Simulation summary

When tetragonal MgCaS<sub>2</sub> in P4/mmm is calculated with PET-MAD-S 1.6 (machine-learned potential), the lowest Γ-point phonon frequency excluding acoustic modes (imaginary reported as negative) is 115.7 1/cm.
When trigonal tellurium (+1% equibiaxial strain in (0001)) is calculated with LDA, the lowest Γ-point phonon frequency excluding acoustic modes (imaginary reported as negative) is 80.80 1/cm.
We ran PBEsol on rhombohedral ordered CoSi<sub>0.25</sub>Ge<sub>0.75</sub> in R3 and found that its lowest Γ-point phonon frequency excluding acoustic modes (imaginary reported as negative) is 156.0 1/cm.
We ran PET-OMat-S (machine-learned potential) on Pb3Si4Ge7 in Cm and found that its lowest Γ-point phonon frequency excluding acoustic modes (imaginary reported as negative) is 23.79 1/cm.
When monoclinic ordered TaAs<sub>1.5</sub>P<sub>0.5</sub> in Cm (uniaxial [001] strain of +2%) is calculated with PBEsol, the lowest Γ-point phonon frequency excluding acoustic modes (imaginary reported as negative) is 124.9 1/cm.
We ran SevenNet-l3i5 (machine-learned potential) on HgGaO2 in Cmmm and found that its lowest Γ-point phonon frequency excluding acoustic modes (imaginary reported as negative) is -27.62 1/cm.
When monoclinic Al<sub>2</sub>CuPt in Cm is calculated with PBE, the lowest Γ-point phonon frequency excluding acoustic modes (imaginary reported as negative) is 117.2 1/cm.
We ran PBEsol on trigonal ordered Cd<sub>0.25</sub>Zn<sub>0.75</sub>O in P3m1 and found that its lowest Γ-point phonon frequency excluding acoustic modes (imaginary reported as negative) is 44.82 1/cm.
When monoclinic AlInO<sub>3</sub> in C2/m is calculated with MACE-MPA-0 (machine-learned potential), the lowest Γ-point phonon frequency excluding acoustic modes (imaginary reported as negative) is -30.49 1/cm.
When monoclinic Ta<sub>3</sub>ZrSi<sub>4</sub> in Pm is calculated with PET-OMAD-S (machine-learned potential), the lowest Γ-point phonon frequency excluding acoustic modes (imaginary reported as negative) is 115.3 1/cm.
When tetragonal Sc<sub>2</sub>MgGeO<sub>6</sub> in P4/mmm is calculated with MACE-MPA-0 (machine-learned potential), the lowest Γ-point phonon frequency excluding acoustic modes (imaginary reported as negative) is -268.9 1/cm.
When In2GaAlO6 in Cm is calculated with MACE-MPA-0 (machine-learned potential), the lowest Γ-point phonon frequency excluding acoustic modes (imaginary reported as negative) is 75.29 1/cm.
We ran PBE on hexagonal VHfN<sub>2</sub> in P-6m2 (+2.4% equibiaxial strain in (0001)) and found that its lowest Γ-point phonon frequency excluding acoustic modes (imaginary reported as negative) is 126.8 1/cm.
When trigonal MoW<sub>2</sub> in P-3m1 is calculated with PET-MAD-S 1.6 (machine-learned potential), the lowest Γ-point phonon frequency excluding acoustic modes (imaginary reported as negative) is 159.7 1/cm.
When Co5Pt3Ni2 in P4/mmm is calculated with PET-OMat-S (machine-learned potential), the lowest Γ-point phonon frequency excluding acoustic modes (imaginary reported as negative) is 52.37 1/cm.
When Ba2LaSbO6 in R-3 (+2% biaxial strain in the (0001) plane, other dimensions held) is calculated with PBE, the lowest Γ-point phonon frequency excluding acoustic modes (imaginary reported as negative) is 54.46 1/cm.